compound  symmetry  case  functional  remark  substitution energy E_sub [eV]
Zr3AlC2 MAX phase  P6_3/mmc, hexagonal  Mg replacing Zr (MgZr) (6-fold site), 1 in 24  r2SCAN meta-GGA  -  3.5
HfZrZn4  F-43m, cubic  Y replacing Hf (YHf), 1 in 4  r²SCAN-L  doubtful: it includes the strain energy of another functional's geometry  -0.1
Ba3MgAg2  P4/mmm  Au substituting for Ag, 1 in 8  r2SCAN meta-GGA  -  -1.1
Pt2B  P6_3/mmc, hexagonal  Be replacing Pt (BePt), 1 in 16  PET-OMAD-S (machine-learned potential)  -  0.4
FeIrO4  I4_1md, tetragonal  Mn replacing Fe (MnFe), 1 in 4  DFT (PBEsol)  -  -1.1
Hf4Zr3C2N5  Cm, monoclinic  S replacing C (SC) (next to 3 Hf and 3 Zr), 1 in 6  r²SCAN+D3(BJ)  -  0.0
epsilon-FeSi  P2_13, cubic  Os replacing Fe (OsFe), 1 in 16  r²SCAN+rVV10  -  0.1
TaW2N3  P3m1  O substituting for N (site 3 of 6), 1 in 24  MS0  doubtful: it includes the strain energy of another functional's geometry  -1.6
MgZnSiO4  Pmc2_1, orthorhombic  Ag replacing Mg (AgMg), 1 in 4  HSE06 hybrid DFT  doubtful: it includes the strain energy of another functional's geometry  7.1
Rb2FeSe2O6  R-3m  Ag substituting for Fe, 1 in 4  DFT (PBEsol)  -  0.0
CaTl2O4  Cmcm  Cd substituting for Ca, 1 in 6  HSE06 hybrid DFT  -  4.3
Sr2RuZnO6  C2/m, monoclinic  Na replacing Sr (NaSr), 1 in 8  r2SCAN meta-GGA  doubtful: two programs disagree under PBEsol  4.5
BaAu2Ga2  P4/nmm, tetragonal  Al replacing Ga (AlGa) (4-fold site), 1 in 16  HSE06 hybrid DFT  -  0.0
WMoS2Se2  Pmm2  I substituting for S (next to 1 Mo and 2 W), 1 in 8  rVV10  -  2.0
SrBiAs  C2/c, monoclinic  Eu replacing Sr (EuSr), 1 in 10  PET-OMat-S (machine-learned potential)  -  -0.1
NpSi3  P4/mmm, tetragonal  Sr replacing Np (SrNp), 1 in 8  r2SCAN meta-GGA  doubtful  2.6
LaSc2Ga2  I4/mmm  Nb substituting for Sc, 1 in 10  DFT (PBEsol)  -  0.7
Cu2ZnO4  I4_1/amd, tetragonal  Cd replacing Zn (CdZn), 1 in 4  r2SCAN meta-GGA  not the ground state  1.2
Nb3B2  P4/mbm, tetragonal  Au replacing Nb (AuNb) (6-fold site), 1 in 18  r2SCAN meta-GGA  -  4.0
chalcopyrite AgInS2  I-42d  Y substituting for Ag, 1 in 8  vdW-DF3-opt1  doubtful: it includes the strain energy of another functional's geometry  -1.9
K2H2FeOF5  C2/c, monoclinic  Ca replacing K (CaK), 1 in 8  r2SCAN meta-GGA  -  -2.6
HfSi2  C2/c, monoclinic  In replacing Hf (InHf), 1 in 10  r2SCAN meta-GGA  -  5.0
EuIrAl4Si2  P4/mmm, tetragonal  Mn replacing Ir (MnIr), 1 in 4  DFT (PBEsol)  -  2.4
HfZr3S6Se2  P2/m, monoclinic  Ta replacing Zr (TaZr) (site 3 of 3), 1 in 6  MACE-MPA-0+D3(BJ) (machine-learned potential)  -  1.6
Sc2C3N6  R-3c, rhombohedral  Ge replacing C (GeC), 1 in 12  DFT-LDA  doubtful: it includes the strain energy of another functional's geometry  2.4
Hf4RuRh3  I4/mmm, tetragonal  Nb replacing Hf (NbHf), 1 in 16  SOGGA  -  1.4
Co7Ga  Fm-3m  Sn substituting for Ga, 1 in 4  PET-OMat-S (machine-learned potential)  -  1.0
CaLaBi6  P4/mmm  As substituting for Bi (next to 8 Bi and 4 Ca), 1 in 24  r2SCAN meta-GGA  doubtful  0.0
PbHg3Te4  P-43m, cubic  Bi replacing Pb (BiPb), 1 in 4  r2SCAN meta-GGA  doubtful  0.7
VMo4  R-3m, rhombohedral  Nb replacing vanadium (Nb_V), 1 in 7  PET-MAD-S 1.6 (machine-learned potential)  -  0.3
Ta2Rh5Ni  Pbam, orthorhombic  Pt replacing Ni (PtNi), 1 in 4  r²SCAN+rVV10  -  -0.7
MgCdIn4O8  C2/m, monoclinic  Pb replacing In (PbIn) (6-fold site), 1 in 8  r²SCAN+SOC  doubtful: it includes the strain energy of another functional's geometry  2.9